Bi2O3 [No. 220] by r2SCAN -> formation energy -1.12 eV per atom [experiment: Bi2O3 (P21/c): formation enthalpy = -577 kJ/mol (298 K)]
Mg2ZrO4 [No. 12], (20-1) facet by r2SCAN -> surface energy 0.99 J/m²